Within r²SCAN+rVV10 with HSE06 band edges, LaCuOSe(100) on GaAs(110) is found to have a valence band offset of LaCuOSe with respect to GaAs of -0.321 eV and a conduction band offset of LaCuOSe with respect to GaAs of 0.997 eV.
BN on GaS was studied in r²SCAN+rVV10 with HSE06 band edges, where its conduction band offset of BN with respect to GaS equals 2.45 eV.